IrNi$_2$W (I$\bar{4}$m2, no. 119) by r²SCAN (remark: metallic, and in good metals electrons carry most of the heat) -> ratio of bulk modulus to shear modulus 2.50, longitudinal speed of sound 5.40 km/s, transverse sound velocity 2.76 km/s, average speed of sound 3.09 km/s, T$_{Debye}$ 394 K, minimum phonon thermal conductivity 1.1 W/mK
GaAuMg$_2$Se$_4$ (I$\bar{4}$2m, no. 121) by r²SCAN+rVV10 -> electron DOS mass m$_{de}$ 0.15 mₑ, effective density of states for electrons at T = 300 K 1.4e+18 per cm³, splitting between the lowest and second-lowest conduction bands 1.60 eV, effective mass of holes 2.3 mₑ, density-of-states mass m$_d$* for holes 6.1 mₑ, VB effective density of states at 300 K 3.8e+20 per cm³